Computed values

CdBeSSe (P-4m2)
functional: PBEsol
formation enthalpy: -0.70 eV per atom

rock-salt burnt lime (Fm-3m), under uniaxial strain of +0.8% in the [110] direction
functional: TPSSh
theoretical direct gap Eg,dir: 5.072 eV
measured: unstrained CaO (NaCl type, Fm-3m): smallest direct gap = 6.88 eV (single crystal, 2 K, direct gap at X point)